Relaxed structures from a DFT study of these cases:
- an O vacancy with added H near the interface of amorphous Al2O3 on amorphous SiO2
- an O vacancy near the interface of amorphous Al2O3 on amorphous SiO2

They can include metastable forms and reference structures, such as a clean host or a free molecule. Learned potentials proposed many of the starting structures, and made any amorphous part.

A periodic cell (Al52HO147Si35, charge +1), relaxed in r2SCAN:
235
Lattice="11 0 0 0 11 0 0 0 24.3453" pbc="T T T"
Al 2.385 8.384 0.035
Al 5.359 1.003 0.118
Al 2.506 2.913 0.146
O 2.883 6.338 0.198
Si 7.119 7.394 0.239
O 4.188 8.702 0.345
O 1.058 1.953 0.375
Si 8.904 5.138 0.406
O 4.081 2.164 0.509
Al 6.008 4.792 0.582
O 2.362 10.275 0.596
Al 0.869 0.214 0.74
Al 10.528 2.8 0.847
O 7.661 4.332 1.15
O 9.449 1.528 1.165
O 6.069 6.52 1.181
Al 9.842 7.751 1.2
O 8.082 8.288 1.239
O 9.55 6.026 1.643
Al 3.826 10.011 1.593
O 5.123 0.2 1.731
O 1.864 7.978 1.696
O 2.648 3.697 1.79
Al 2.388 6.298 1.934
O 5.444 4.096 2.087
Al 4.18 2.931 2.187
O 10.923 3.52 2.42
Al 8.498 1.239 2.535
O 0.603 10.874 2.493
O 10.497 8.538 2.566
Al 7.399 9.073 2.813
Al 1.243 9.2 2.837
O 7.48 10.816 2.757
Al 5.441 6.759 2.911
O 5.787 8.451 2.948
Al 7.13 4.088 2.993
Al 10.33 5.135 2.982
O 1.202 5.514 2.973
O 7.088 2.253 3.095
Al 5.926 0.85 3.244
Al 1.529 3.662 3.215
O 3.699 6.402 3.185
O 3.053 9.89 3.167
O 4.419 1.994 3.662
O 8.753 4.354 3.712
Al 0.306 0.882 3.91
O 1.674 1.973 3.908
O 9.568 1.312 3.954
O 6.364 5.6 3.956
O 8.361 8.366 4.084
O 10.14 6.273 4.3
Al 10.177 8.005 4.293
O 2.763 4.042 4.5
O 0.955 8.568 4.475
Al 3.852 10.3 4.664
O 5.54 10.829 4.662
Al 3.048 5.737 4.77
Al 3.16 2.329 5.028
Al 9.11 5.205 5.315
Al 9.358 2.313 5.391
O 10.866 3.19 5.418
O 0.226 10.877 5.437
O 3 0.538 5.643
O 3.546 8.806 5.585
Al 6.199 5.939 5.773
Al 7.875 8.217 5.808
O 4.378 5.734 5.89
Al 1.863 8.316 5.907
O 1.924 6.571 6.003
O 8.457 3.658 6.146
O 8.012 6.382 6.065
O 6.101 7.734 6.139
O 7.946 10.034 6.098
Al 6.501 0.058 6.188
O 9.83 8.365 6.152
Al 9.68 10.357 6.41
O 6.585 1.71 6.53
Al 1.57 0.09 6.557
O 9.452 1.169 6.736
O 10.334 5.477 6.679
Al 4.736 8.556 6.847
O 3.487 2.974 6.87
Al 10.794 3.845 7.007
O 6.09 4.599 7.042
Al 7.122 3.184 7.174
O 5.571 10.05 7.227
O 1.648 9.459 7.323
Al 4.311 4.603 7.384
Al 1.602 5.899 7.632
Al 9.703 6.86 7.586
O 1.159 1.335 7.71
O 1.355 4.171 7.674
Al 2.232 2.722 8.167
O 10.009 10.385 8.207
Al 10.404 1.206 8.326
O 3.242 5.839 8.309
O 10.105 3.006 8.441
O 0.364 6.962 8.448
O 8.534 8.047 8.374
O 3.993 8.759 8.46
O 8.825 5.676 8.789
O 7.438 3.289 8.96
Al 2.424 9.313 8.971
Al 5.641 9.688 8.972
Al 8.721 9.622 9.103
O 4.494 4.013 9.211
O 7.255 10.51 9.289
Al 9.036 4.034 9.395
Al 7.599 6.835 9.403
O 6.166 8.065 9.626
O 4.987 0.196 9.717
O 1.93 2.656 9.922
Al 6.087 3.936 9.926
O 2.384 10.749 9.986
Al 3.414 5.226 10.065
O 10.792 0.841 10.189
Al 0.672 6.858 10.202
O 2.015 8.054 10.219
O 1.581 5.35 10.265
O 6.456 5.621 10.268
Al 6.59 0.768 10.499
Al 1.573 1.149 10.809
O 8.275 1.157 10.945
O 9.333 9.699 10.882
O 9.771 4.169 10.965
O 4.123 6.634 11.041
O 8.071 7.353 11.022
O 6.04 2.591 11.132
Al 4.01 10.759 11.115
Si 9.604 0.35 11.232
Al 5.936 7.159 11.195
Al 1.387 3.883 11.354
O 10.61 7.478 11.387
Si 3.051 7.806 11.518
O 3.208 4.104 11.713
Si 9.229 8.169 11.739
O 3.885 9.128 11.691
O 5.774 0.018 11.942
O 3.009 0.836 12.102
O 0.862 2.269 12.162
O 7.596 4.165 12.46
Si 9.217 4.374 12.49
O 10.146 0.497 12.735
Si 6.456 3.073 12.684
O 0.812 4.875 12.713
O 2.128 7.255 12.699
O 6.176 7.8 12.799
H 9.417 5.68 13.095
O 8.75 8.471 13.237
Si 10.726 1.927 13.324
O 5.241 3.912 13.341
Si 3.631 3.994 13.302
O 9.678 3.116 13.39
Si 6.083 0.307 13.513
O 6.836 1.758 13.55
Si 1.606 5.96 13.582
Si 3.204 1.042 13.734
Si 7.197 8.49 13.834
O 3.063 2.629 13.987
O 2.995 5.247 14.108
O 6.915 10.087 14.111
O 4.638 0.484 14.205
O 2.115 0.147 14.502
O 0.63 6.531 14.715
O 0.13 1.68 14.848
O 7.165 7.776 15.271
Si 1.045 0.608 15.637
Si 10.969 6.561 16.183
O 0.213 10.373 16.199
O 9.795 5.455 16.395
O 10.301 8.009 16.472
O 1.818 1.332 16.822
Si 6.908 7.859 16.868
O 1.159 6.291 17.225
O 5.418 7.324 17.199
Si 10.674 9.335 17.316
O 7.119 9.429 17.33
O 8.179 1.183 17.622
O 7.803 6.716 17.579
O 1.724 3.764 17.65
Si 8.86 5.513 17.737
O 8.222 4.007 17.934
O 3.232 8.354 17.916
Si 1.869 2.246 18.135
O 9.455 9.974 18.137
Si 7.978 10.597 18.121
Si 1.887 5.264 18.219
O 3.444 5.713 18.22
Si 4.244 7.133 18.266
O 0.729 8.951 18.454
Si 8.023 2.525 18.596
O 3.3 2.016 18.858
O 9.792 6.044 18.956
Si 2.224 8.998 18.998
O 0.743 1.756 19.217
O 6.528 2.299 19.22
O 2.611 10.523 19.256
O 7.284 10.785 19.584
O 1.162 5.269 19.679
O 4.745 7.257 19.823
Si 3.326 0.793 19.925
O 9.054 2.441 19.867
O 4.83 0.413 20.229
Si 6.328 0.976 20.16
Si 10.71 5.744 20.257
O 2.363 8.105 20.341
Si 0.794 1.394 20.817
Si 3.695 7.509 21.043
O 9.781 4.707 21.069
O 2.382 1.228 21.195
Si 9.588 3.144 21.241
O 10.975 0.085 21.262
O 0.003 6.862 21.35
O 0.063 2.581 21.627
O 6.609 1.385 21.67
O 3.398 6.19 21.917
O 4.318 8.627 22.031
O 9.895 8.972 22.134
O 8.549 2.881 22.451
Si 10.098 10.517 22.52
Si 0.005 7.875 22.593
O 8.678 0.262 22.699
Si 7.713 1.544 22.821
O 1.512 8.361 22.918
O 2.485 4.072 23.255
Si 3.436 5.36 23.299
Si 5.057 9.144 23.335
O 5.135 10.716 23.366
O 6.464 8.348 23.502
O 4.961 4.891 23.607
O 7.994 6.204 23.876
O 10.823 10.524 23.948
O 10.484 7.332 24.03
O 6.888 1.741 24.198
O 10.027 4.168 24.228

A periodic cell (Al52HO147Si35, charge -1), relaxed in r2SCAN:
235
Lattice="11 0 0 0 11 0 0 0 24.3453" pbc="T T T"
Al 2.384 8.448 0.038
Al 5.359 0.992 0.129
Al 2.495 2.908 0.125
O 2.881 6.344 0.185
Si 7.119 7.415 0.287
O 4.192 8.706 0.348
O 1.036 1.954 0.361
Si 8.881 5.14 0.41
O 4.066 2.141 0.485
Al 5.981 4.814 0.588
O 2.406 10.311 0.601
Al 0.893 0.217 0.779
Al 10.496 2.787 0.857
O 7.633 4.338 1.13
O 9.426 1.509 1.198
O 6.044 6.535 1.189
Al 9.837 7.762 1.245
O 8.079 8.29 1.3
O 9.55 6.029 1.624
Al 3.854 9.997 1.634
O 5.15 0.19 1.736
O 2.641 3.689 1.745
O 1.853 8.012 1.674
Al 2.38 6.331 1.922
O 5.425 4.076 2.062
Al 4.162 2.917 2.17
O 10.902 3.521 2.404
O 0.619 10.849 2.515
Al 8.507 1.234 2.605
O 10.496 8.524 2.62
O 7.491 10.804 2.824
O 1.166 5.526 2.877
Al 5.416 6.769 2.941
Al 7.413 9.057 2.941
Al 1.251 9.176 2.89
Al 7.118 4.088 3
Al 10.313 5.14 2.972
O 5.78 8.459 2.959
O 7.078 2.25 3.098
Al 1.515 3.677 3.162
O 3.665 6.436 3.188
O 3.076 9.859 3.192
Al 5.923 0.842 3.285
O 4.411 1.981 3.632
O 8.749 4.383 3.656
O 1.669 1.98 3.839
Al 0.327 0.862 3.948
O 6.344 5.58 3.916
O 9.599 1.324 3.995
O 8.362 8.321 4.192
O 10.186 6.23 4.326
O 2.724 4.074 4.421
Al 10.183 7.968 4.356
O 1.012 8.498 4.495
Al 3.854 10.258 4.718
O 5.537 10.82 4.708
Al 3.013 5.752 4.804
Al 3.13 2.33 4.977
Al 9.12 5.136 5.321
Al 9.434 2.257 5.494
O 10.921 3.154 5.481
O 0.255 10.874 5.47
O 2.975 0.526 5.598
O 3.541 8.787 5.658
O 4.399 5.667 5.816
Al 6.221 5.912 5.758
O 8.389 3.57 6.034
O 8.006 6.317 5.994
Al 7.902 8.184 6.021
Al 1.832 8.311 6
O 8.007 10.042 6.076
O 1.983 6.568 6.155
O 6.078 7.676 6.171
O 9.979 8.347 6.161
Al 6.532 10.993 6.249
Al 9.716 10.314 6.531
Al 1.588 0.147 6.604
O 6.573 1.629 6.658
O 3.495 2.939 6.66
O 10.297 5.398 6.698
O 9.51 1.135 6.828
Al 4.726 8.489 6.926
O 6.097 4.546 6.994
Al 10.981 3.856 7.058
Al 7.13 3.144 7.168
Al 4.334 4.505 7.259
O 5.645 9.941 7.287
O 1.662 9.513 7.369
Al 9.766 6.842 7.554
O 1.543 4.203 7.703
O 1.253 1.418 7.752
Al 1.82 5.916 7.884
O 8.409 8.103 7.981
Al 2.52 2.777 8.262
O 3.543 5.824 8.341
O 10.061 10.354 8.304
Al 10.475 1.241 8.403
O 10.102 3.079 8.414
O 0.408 6.959 8.447
O 3.965 8.759 8.536
O 8.791 5.773 8.781
O 4.253 3.525 8.935
O 7.374 3.344 8.966
Al 2.404 9.396 9.028
Al 5.71 9.576 9.039
Al 8.994 4.104 9.369
Al 7.775 7.127 9.396
Al 8.89 9.458 9.367
O 7.329 10.316 9.43
O 6.149 7.878 9.633
O 5.057 0.123 9.708
Al 5.813 3.615 9.82
O 1.911 2.737 9.952
O 2.417 10.878 9.978
Al 3.687 5.328 10.144
O 1.725 5.459 10.134
O 10.835 1.053 10.224
Al 0.642 6.882 10.229
O 1.873 8.208 10.303
O 5.531 5.218 10.415
Al 6.67 0.623 10.527
Al 1.579 1.258 10.84
O 8.287 1.215 10.934
O 9.783 4.194 10.924
O 9.654 9.893 10.953
O 5.942 2.41 11.119
O 7.719 6.562 11.143
O 3.977 6.852 11.118
Al 4.015 10.844 11.098
Al 5.872 6.88 11.207
Si 9.66 0.46 11.259
Al 1.457 3.977 11.262
O 10.388 7.179 11.329
Si 8.905 7.832 11.376
Si 2.931 7.985 11.608
O 3.265 4.155 11.686
O 3.679 9.334 11.851
O 5.777 10.936 11.953
O 3.073 0.991 12.078
O 0.932 2.402 12.218
O 7.595 4.027 12.321
Si 9.171 4.435 12.418
Si 6.441 2.986 12.613
O 0.868 5.002 12.582
O 10.134 0.719 12.783
O 2.021 7.418 12.799
O 5.952 7.732 12.77
O 8.502 8.341 12.893
H 9.288 5.722 13.07
Si 10.762 2.106 13.346
O 5.276 3.869 13.324
Si 3.671 4.036 13.274
O 9.748 3.319 13.443
Si 6.068 0.253 13.51
O 6.835 1.699 13.531
Si 1.62 6.02 13.542
Si 3.223 1.121 13.71
Si 7.078 8.405 13.69
O 3.09 2.703 14.022
O 3.031 5.316 14.045
O 6.845 9.995 14.112
O 4.63 0.51 14.208
O 2.102 0.237 14.457
O 0.64 6.44 14.741
O 0.156 1.826 14.888
O 7.155 7.714 15.175
Si 1.043 0.688 15.595
O 0.216 10.432 16.147
Si 10.979 6.564 16.181
O 9.812 5.462 16.434
O 10.333 8.032 16.429
O 1.828 1.337 16.831
Si 6.909 7.859 16.759
O 5.42 7.349 17.172
O 7.138 9.437 17.22
Si 10.694 9.375 17.249
O 1.151 6.338 17.262
O 7.795 6.741 17.534
O 8.18 1.206 17.58
O 1.747 3.796 17.656
Si 8.852 5.548 17.744
O 3.256 8.408 17.915
O 8.216 4.037 17.956
Si 7.978 10.6 18.032
Si 1.887 2.27 18.122
O 9.462 9.995 18.073
Si 1.884 5.298 18.229
O 3.439 5.759 18.233
Si 4.257 7.174 18.252
O 0.745 9.007 18.406
Si 8.032 2.534 18.573
O 3.32 2.038 18.846
O 9.759 6.108 18.977
Si 2.225 9.03 18.987
O 0.767 1.797 19.221
O 6.543 2.295 19.208
O 2.596 10.553 19.291
O 7.267 10.759 19.492
O 1.136 5.285 19.68
O 9.071 2.43 19.838
O 4.753 7.29 19.814
Si 3.337 0.825 19.923
Si 6.345 0.949 20.116
O 4.837 0.417 20.202
Si 10.689 5.769 20.263
O 2.364 8.119 20.323
Si 0.82 1.44 20.821
O 9.746 4.714 21.037
Si 3.696 7.522 21.037
O 2.411 1.293 21.195
Si 9.577 3.15 21.217
O 0.028 0.12 21.28
O 10.994 6.849 21.391
O 6.659 1.302 21.627
O 0.059 2.618 21.617
O 3.391 6.194 21.895
O 4.336 8.62 22.036
O 9.937 9.006 22.106
O 8.52 2.887 22.406
Si 10.15 10.54 22.534
Si 0.016 7.898 22.611
O 8.736 0.289 22.717
Si 7.721 1.534 22.804
O 1.533 8.373 22.906
O 2.493 4.071 23.229
Si 3.431 5.371 23.291
Si 5.067 9.147 23.348
O 5.137 10.719 23.354
O 6.481 8.371 23.534
O 4.962 4.911 23.587
O 7.994 6.238 23.891
O 10.873 10.521 23.958
O 10.483 7.409 24.055
O 6.875 1.74 24.156
O 9.985 4.149 24.218

A periodic cell (Al52HO147Si35, net moment 1 μB), relaxed in r2SCAN:
235
Lattice="11 0 0 0 11 0 0 0 24.3453" pbc="T T T"
Al 2.387 8.434 0.032
Al 5.363 1.004 0.118
Al 2.499 2.917 0.12
O 2.881 6.355 0.18
Si 7.121 7.425 0.284
O 1.043 1.962 0.365
Si 8.896 5.155 0.415
O 4.193 8.716 0.353
O 4.069 2.152 0.487
Al 5.996 4.82 0.579
O 2.393 10.312 0.59
Al 0.885 0.223 0.761
Al 10.508 2.803 0.856
O 7.648 4.351 1.138
O 9.446 1.522 1.206
O 6.049 6.542 1.189
Al 9.841 7.771 1.233
O 8.08 8.295 1.305
O 9.561 6.041 1.639
Al 3.84 10.024 1.611
O 5.154 0.197 1.728
O 2.644 3.707 1.747
O 1.843 8.005 1.672
Al 2.383 6.327 1.916
O 5.438 4.086 2.058
Al 4.17 2.933 2.162
O 10.913 3.539 2.409
O 0.617 10.852 2.503
Al 8.514 1.242 2.598
O 10.483 8.531 2.619
O 7.502 10.811 2.819
O 1.186 5.539 2.923
Al 5.425 6.767 2.932
Al 7.422 9.065 2.933
Al 1.246 9.179 2.873
Al 7.13 4.093 2.992
Al 10.323 5.154 2.988
O 5.801 8.45 2.993
O 7.09 2.257 3.102
Al 1.525 3.684 3.168
O 3.675 6.435 3.178
O 3.074 9.868 3.177
Al 5.93 0.851 3.264
O 4.417 1.99 3.623
O 8.758 4.389 3.672
Al 0.332 0.865 3.921
O 1.668 1.985 3.852
O 6.351 5.58 3.922
O 9.603 1.323 4.001
O 8.37 8.372 4.224
O 2.744 4.067 4.428
O 10.185 6.244 4.353
Al 10.179 7.983 4.354
O 0.981 8.522 4.489
Al 3.865 10.252 4.7
O 5.548 10.834 4.689
Al 3.01 5.755 4.776
Al 3.147 2.327 4.967
Al 9.122 5.146 5.333
Al 9.449 2.285 5.476
O 10.918 3.209 5.47
O 0.262 10.889 5.462
O 2.989 0.522 5.591
O 3.498 8.763 5.606
Al 6.217 5.908 5.75
O 4.39 5.683 5.816
O 8.398 3.578 6.045
O 8 6.32 6.013
Al 7.883 8.178 6.016
Al 1.8 8.312 5.984
O 1.968 6.567 6.141
O 6.072 7.675 6.168
O 9.979 8.36 6.197
O 7.995 10.045 6.188
Al 6.493 0.004 6.255
Al 9.747 10.363 6.479
Al 1.604 0.154 6.591
O 6.57 1.631 6.702
O 3.503 2.925 6.67
O 9.542 1.168 6.828
O 10.264 5.408 6.754
Al 4.668 8.439 6.864
O 6.092 4.541 6.995
Al 10.989 3.872 7.058
Al 7.144 3.151 7.165
Al 4.33 4.501 7.24
O 5.48 9.959 7.185
O 1.632 9.52 7.359
Al 9.79 6.884 7.577
O 1.556 4.202 7.694
O 1.256 1.403 7.766
Al 1.839 5.918 7.857
O 8.347 8.082 7.991
Al 2.521 2.767 8.261
O 3.556 5.82 8.329
O 10.039 10.393 8.318
Al 10.49 1.271 8.429
O 10.139 3.094 8.441
O 0.449 6.989 8.447
O 3.909 8.718 8.495
Al 5.542 9.622 8.939
O 7.439 3.401 8.958
O 4.258 3.534 8.955
O 8.923 5.878 8.952
Al 2.361 9.377 9.02
Al 8.62 9.607 8.953
O 7.149 10.472 9.111
Al 9.055 4.152 9.384
Al 7.767 7.154 9.515
O 4.94 0.134 9.691
O 6.125 7.991 9.653
Al 5.854 3.627 9.786
O 1.9 2.711 9.954
O 2.362 10.832 10.014
Al 3.681 5.263 10.119
O 1.739 5.419 10.098
Al 0.695 6.847 10.216
O 10.822 1.019 10.298
O 1.891 8.191 10.319
O 5.533 5.206 10.421
O 8.64 8.538 10.38
Al 6.597 0.585 10.457
O 8.302 0.712 10.905
Al 1.583 1.25 10.874
O 9.859 4.175 10.945
O 6.063 2.374 11.044
O 3.941 6.812 11.115
Al 5.767 6.908 11.101
Al 3.967 10.812 11.11
Al 1.465 3.971 11.259
Si 9.759 0.442 11.443
O 10.563 7.266 11.416
Si 2.929 7.973 11.627
O 3.281 4.117 11.663
Si 9.568 8.462 11.736
O 10.277 9.916 11.675
O 3.74 9.285 11.857
O 5.737 10.92 11.9
O 3.045 0.963 12.095
O 0.943 2.444 12.257
O 7.699 3.935 12.296
Si 9.223 4.512 12.416
O 0.927 5.072 12.535
Si 6.497 2.942 12.574
O 6.206 7.613 12.652
H 9.121 5.895 12.822
O 9.912 1.088 12.9
O 2.077 7.453 12.872
O 8.702 8.3 13.079
O 5.332 3.849 13.235
Si 3.721 4.014 13.243
Si 10.794 2.318 13.444
Si 6.067 0.201 13.458
O 6.844 1.644 13.481
O 9.916 3.641 13.586
Si 1.677 6.025 13.56
Si 3.236 1.1 13.729
Si 7.18 8.347 13.693
O 3.169 2.688 14.018
O 3.092 5.297 14.015
O 6.877 9.941 14.005
O 4.64 0.443 14.183
O 2.087 0.261 14.477
O 0.685 6.397 14.759
O 0.229 1.948 14.948
O 7.142 7.69 15.176
Si 1.05 0.739 15.631
O 0.162 10.504 16.134
Si 0.007 6.569 16.193
O 9.825 5.483 16.431
O 10.384 8.057 16.383
Si 6.915 7.856 16.773
O 1.871 1.325 16.869
O 5.431 7.339 17.177
O 7.141 9.442 17.198
Si 10.702 9.4 17.228
O 1.163 6.346 17.286
O 7.818 6.75 17.537
O 8.203 1.201 17.582
O 1.764 3.797 17.659
Si 8.87 5.548 17.748
O 8.237 4.035 17.949
O 3.276 8.415 17.909
Si 7.985 10.597 18.032
O 9.458 9.966 18.07
Si 1.909 2.278 18.152
Si 1.899 5.296 18.244
O 3.452 5.761 18.242
Si 4.267 7.177 18.261
O 0.774 9.048 18.365
Si 8.047 2.533 18.575
O 3.336 2.058 18.887
O 9.779 6.105 18.977
Si 2.243 9.046 18.975
O 0.779 1.802 19.237
O 6.554 2.292 19.198
O 2.617 10.563 19.295
O 7.269 10.756 19.488
O 1.149 5.272 19.693
O 9.079 2.432 19.846
O 4.761 7.303 19.82
Si 3.35 0.829 19.948
Si 6.355 0.953 20.116
O 4.85 0.416 20.219
Si 10.701 5.763 20.268
O 2.364 8.126 20.308
Si 0.826 1.437 20.836
O 9.754 4.715 21.042
Si 3.693 7.532 21.034
O 2.415 1.281 21.219
Si 9.588 3.151 21.225
O 0.023 0.119 21.283
O 0.005 6.851 21.387
O 6.669 1.323 21.624
O 0.068 2.617 21.631
O 3.39 6.203 21.891
O 4.325 8.627 22.041
O 9.93 9.001 22.106
O 8.538 2.889 22.421
Si 10.139 10.535 22.53
Si 0.017 7.898 22.605
O 8.726 0.284 22.719
Si 7.727 1.54 22.805
O 1.531 8.379 22.903
O 2.495 4.081 23.229
Si 3.435 5.379 23.284
Si 5.064 9.156 23.346
O 5.133 10.728 23.351
O 6.481 8.382 23.535
O 4.965 4.921 23.588
O 8 6.247 23.898
O 10.486 7.399 24.05
O 10.855 10.517 23.96
O 6.881 1.75 24.16
O 10.002 4.168 24.224

A periodic cell (Al52HO147Si35, charge +2, net moment 1 μB), relaxed in r2SCAN:
235
Lattice="11 0 0 0 11 0 0 0 24.3453" pbc="T T T"
Al 2.411 8.366 0.041
Al 5.357 1.01 0.121
Al 2.507 2.921 0.145
O 2.888 6.344 0.194
Si 7.113 7.394 0.239
O 1.062 1.951 0.371
Si 8.894 5.133 0.398
O 4.207 8.701 0.354
O 4.077 2.169 0.511
Al 6.002 4.793 0.577
O 2.375 10.264 0.593
Al 0.892 0.21 0.739
Al 10.532 2.797 0.834
O 7.657 4.332 1.148
O 9.448 1.531 1.169
O 6.061 6.521 1.18
Al 9.829 7.76 1.202
O 8.073 8.284 1.246
O 9.566 6.027 1.618
Al 3.838 10.009 1.597
O 5.127 0.208 1.734
O 1.862 7.967 1.694
O 2.64 3.702 1.794
Al 2.389 6.287 1.934
O 5.44 4.096 2.083
Al 4.174 2.934 2.189
O 10.917 3.518 2.409
Al 8.499 1.237 2.543
O 0.613 10.868 2.486
O 10.497 8.54 2.565
Al 7.392 9.074 2.822
Al 1.251 9.192 2.836
O 7.481 10.817 2.76
Al 5.435 6.758 2.913
Al 7.119 4.091 2.988
Al 10.33 5.139 2.965
O 1.184 5.507 2.959
O 5.78 8.45 2.956
O 7.095 2.259 3.101
Al 5.926 0.858 3.247
Al 1.521 3.656 3.225
O 3.693 6.394 3.189
O 3.057 9.884 3.166
O 4.421 2.001 3.664
O 8.753 4.383 3.688
Al 0.314 0.866 3.908
O 1.671 1.97 3.915
O 9.579 1.31 3.952
O 6.362 5.596 3.954
O 8.363 8.367 4.089
O 10.139 6.275 4.292
Al 10.178 8.015 4.294
O 2.755 4.043 4.505
O 0.959 8.559 4.473
Al 3.858 10.295 4.664
O 5.544 10.83 4.66
Al 3.06 5.733 4.784
Al 3.168 2.33 5.036
Al 9.113 5.196 5.315
Al 9.367 2.303 5.395
O 10.856 3.218 5.396
O 0.234 10.867 5.436
O 3.007 0.536 5.639
O 3.55 8.8 5.585
Al 6.208 5.935 5.776
Al 7.881 8.214 5.818
O 4.391 5.727 5.895
Al 1.866 8.313 5.908
O 1.934 6.568 6.01
O 8.443 3.648 6.113
O 8.017 6.378 6.056
O 7.952 10.032 6.102
Al 6.505 0.058 6.185
O 6.108 7.73 6.15
O 9.838 8.363 6.152
Al 9.687 10.354 6.412
O 6.592 1.704 6.543
Al 1.58 0.088 6.556
O 9.468 1.167 6.735
O 10.33 5.475 6.672
Al 4.74 8.552 6.844
O 3.503 2.971 6.87
Al 10.821 3.852 6.997
O 6.104 4.602 7.051
Al 7.13 3.182 7.174
O 5.565 10.054 7.218
O 1.662 9.459 7.325
Al 4.326 4.599 7.393
Al 1.633 5.905 7.649
Al 9.719 6.865 7.583
O 1.169 1.34 7.7
O 1.379 4.177 7.662
Al 2.247 2.721 8.168
O 10.015 10.383 8.208
Al 10.419 1.208 8.327
O 3.269 5.845 8.318
O 10.121 3.012 8.422
O 0.378 6.965 8.439
O 8.525 8.046 8.359
O 4.005 8.76 8.466
O 8.851 5.681 8.798
O 7.458 3.298 8.958
Al 2.426 9.317 8.978
Al 5.63 9.715 8.962
Al 8.727 9.619 9.1
O 4.506 4.008 9.214
O 7.251 10.489 9.299
Al 9.061 4.031 9.393
Al 7.608 6.822 9.388
O 6.149 8.07 9.621
O 4.988 0.214 9.714
O 1.933 2.66 9.919
Al 6.102 3.935 9.922
O 2.391 10.755 9.985
Al 3.422 5.216 10.075
O 10.804 0.849 10.183
Al 0.675 6.857 10.198
O 2.017 8.055 10.217
O 1.585 5.351 10.251
O 6.464 5.632 10.257
Al 6.593 0.775 10.5
Al 1.584 1.157 10.814
O 8.285 1.164 10.917
O 9.347 9.709 10.876
O 9.808 4.16 10.96
O 4.131 6.635 11.043
O 8.043 7.409 10.994
O 6.045 2.589 11.123
Al 4.018 10.768 11.117
Si 9.613 0.363 11.223
Al 5.937 7.155 11.208
Al 1.377 3.889 11.349
O 10.584 7.464 11.362
Si 3.056 7.81 11.516
O 3.205 4.112 11.707
Si 9.227 8.19 11.73
O 3.899 9.129 11.674
O 5.781 0.02 11.94
O 3.016 0.842 12.102
O 0.867 2.274 12.165
O 7.612 4.16 12.421
Si 9.234 4.375 12.48
O 10.142 0.508 12.729
Si 6.465 3.079 12.673
O 0.811 4.888 12.706
O 2.124 7.264 12.691
O 6.181 7.798 12.806
H 9.413 5.691 13.07
O 8.753 8.473 13.229
Si 10.729 1.932 13.326
O 5.253 3.93 13.319
Si 3.64 4.005 13.294
O 9.686 3.127 13.395
Si 6.092 0.314 13.511
O 6.845 1.766 13.541
Si 1.609 5.969 13.578
Si 3.213 1.052 13.735
Si 7.202 8.496 13.836
O 3.079 2.64 13.983
O 3.001 5.257 14.098
O 6.923 10.093 14.107
O 4.648 0.492 14.203
O 2.125 0.159 14.503
O 0.634 6.543 14.711
O 0.129 1.679 14.849
O 7.178 7.783 15.272
Si 1.053 0.614 15.637
Si 10.97 6.574 16.177
O 0.234 10.373 16.202
O 9.797 5.465 16.388
O 10.297 8.018 16.472
O 1.82 1.346 16.823
Si 6.916 7.874 16.866
O 1.159 6.31 17.222
O 5.424 7.35 17.198
Si 10.68 9.341 17.315
O 7.131 9.444 17.325
O 8.181 1.196 17.617
O 1.746 3.787 17.64
O 7.804 6.729 17.581
Si 8.857 5.52 17.723
O 8.213 4.017 17.919
O 3.242 8.385 17.926
Si 1.884 2.269 18.125
O 9.468 9.993 18.137
Si 7.988 10.609 18.116
Si 1.899 5.286 18.208
O 3.452 5.741 18.216
Si 4.253 7.159 18.267
O 0.728 8.948 18.461
Si 8.019 2.538 18.582
O 3.311 2.026 18.852
O 9.785 6.038 18.954
Si 2.221 9.011 19.004
O 0.751 1.804 19.216
O 6.53 2.308 19.219
O 2.584 10.543 19.275
O 7.296 10.796 19.582
O 1.173 5.288 19.672
O 4.753 7.276 19.825
Si 3.329 0.807 19.921
O 9.056 2.469 19.855
Si 6.327 0.978 20.147
O 4.831 0.409 20.218
Si 10.722 5.758 20.241
O 2.366 8.119 20.348
Si 0.812 1.43 20.806
Si 3.7 7.518 21.042
O 9.808 4.723 21.078
O 2.392 1.26 21.195
Si 9.582 3.162 21.231
O 10.976 0.122 21.257
O 10.996 6.89 21.331
O 0.05 2.588 21.639
O 6.601 1.393 21.661
O 3.395 6.197 21.912
O 4.311 8.63 22.044
O 9.921 9.011 22.104
O 8.53 2.904 22.432
Si 10.105 10.56 22.515
Si 0.015 7.891 22.577
O 8.682 0.29 22.694
Si 7.701 1.563 22.812
O 1.515 8.359 22.933
O 2.475 4.081 23.255
Si 3.437 5.362 23.29
Si 5.066 9.149 23.338
O 5.147 10.721 23.369
O 6.474 8.352 23.497
O 4.958 4.888 23.601
O 7.985 6.202 23.873
O 10.825 10.545 23.942
O 10.434 7.384 24
O 6.885 1.756 24.192
O 10.016 4.16 24.214
